DFT results

Task: estimate the r2SCAN+rVV10 result for tetragonal Th11O12Te10 (space group I4/mmm) (face: (1 1 12)).
Answer: share of the equilibrium shape on {1 1 12} 23 %